Computed values

Q: What does the Bethe-Salpeter equation (on r2SCAN's bands) give for ZnCrO4 (Cmcm, #63)?
A: The binding energy of the lowest singlet exciton by the Bethe-Salpeter equation is 0.865 eV, the height of the lowest singlet exciton above the lowest triplet is 445.2 meV, the best-polarised oscillator strength of the first bright exciton is 1.9 per nm³, the total oscillator strength of the first bright exciton is 0.63 per nm³, the separation of the lowest singlet from the first that isn't dark is 0.000 meV and the height of the first bright exciton above the lowest singlet is 204 meV.

Q: What does the Bethe-Salpeter equation (on r2SCAN's bands) give for NbAs3O8 (Pc, #7)?
A: The binding energy of the lowest singlet exciton by the Bethe-Salpeter equation is 0.591 eV, the height of the first bright exciton above the lowest singlet is 345 meV, the separation of the lowest singlet from the first that isn't dark is 221 meV, the total oscillator strength of the first bright exciton is 0.15 per nm³, the best-polarised oscillator strength of the first bright exciton is 0.4 per nm³ and the height of the lowest singlet exciton above the lowest triplet is 97.6 meV.

Task: estimate the the Bethe-Salpeter equation (on r2SCAN's bands) result for CaBi2Ta2O9 (I4/mmm, #139).
Answer: binding energy of the lowest singlet exciton by the Bethe-Salpeter equation 0.244 eV, height of the lowest singlet exciton above the lowest triplet 2.6 meV and separation of the lowest singlet from the first that isn't dark 236 meV

Task: estimate the the Bethe-Salpeter equation (on r2SCAN's bands) result for Pb7SeBr12 (R-3, #148).
Answer: binding energy of the lowest singlet exciton by the Bethe-Salpeter equation 0.218 eV, best-polarised oscillator strength of the first bright exciton 1.3 per nm³, total oscillator strength of the first bright exciton 0.45 per nm³, separation of the lowest singlet from the first that isn't dark 0.000 meV and height of the first bright exciton above the lowest singlet 0.000 meV

Q: What does the Bethe-Salpeter equation (on r2SCAN's bands) give for RbZnBr3 (Cmc21, #36) (gap: HSE06)?
A: The binding energy of the lowest singlet exciton by the Bethe-Salpeter equation is 0.615 eV, the height of the first bright exciton above the lowest singlet is 0.000 meV, the separation of the lowest singlet from the first that isn't dark is 0.000 meV, the total oscillator strength of the first bright exciton is 1.76 per nm³, the best-polarised oscillator strength of the first bright exciton is 5.3 per nm³ and the height of the lowest singlet exciton above the lowest triplet is 294.9 meV.

Task: estimate the the Bethe-Salpeter equation (on r2SCAN's bands) result for MgSeO3 (Pnma).
Answer: binding energy of the lowest singlet exciton by the Bethe-Salpeter equation 1.174 eV, height of the lowest singlet exciton above the lowest triplet 859.6 meV, best-polarised oscillator strength of the first bright exciton 6.9 per nm³, total oscillator strength of the first bright exciton 2.29 per nm³, separation of the lowest singlet from the first that isn't dark 123 meV and height of the first bright exciton above the lowest singlet 123 meV

Q: What does the Bethe-Salpeter equation (on r2SCAN's bands) give for Mg2CdSeS2 (Cmc21, #36)?
A: The binding energy of the lowest singlet exciton by the Bethe-Salpeter equation is 0.174 eV, the height of the lowest singlet exciton above the lowest triplet is 15.4 meV, the separation of the lowest singlet from the first that isn't dark is 0.000 meV and the height of the first bright exciton above the lowest singlet is 0.000 meV.